When 35 nm of Si with 4×10²⁰ cm⁻³ As on 1×10¹⁷ cm⁻³ B, after 0.5 s at 1100 °C is calculated with PBEsol, the dopant drive-in distance is 5.36 nm, the sheet resistivity is 212 Ω/sq, the abruptness at the junction is 0.480 nm/decade and the active surface dopant concentration N<sub>s</sub> is 14.3 10¹⁹ cm⁻³.